First-principles data

With r2SCAN meta-GGA, we obtain for interstitial H in amorphous InGaZnO4 of low density (5.24 g/cm³) (mean over sites) (remark: a learned potential made the glass; not checked against measurements; in r2SCAN it would probably ionise first at some sites) an easiest single-hop barrier for hydrogen migration among the metal cations, charge state -1 of 0.69 eV.